DFT results

## Bi2Sb2Se3S3 in Cm, monoclinic
PBE+D3(BJ) results
volume: 25.8 Å³/atom

## WMo2Si6 in C222
PET-OMAD-S (machine-learned potential) results
lowest optical phonon at the zone centre (negative if imaginary): 160.1 cm⁻¹